When PtCu5 in C2/m is calculated with GGA-PBEsol, the mean Pt-site bond distance (CN = 12) is 2.597 Å.
We ran GGA-PBEsol on PtCo2Pd5 in #6 and found that its mean Pt-site bond distance (CN = 12) is 2.707 Å.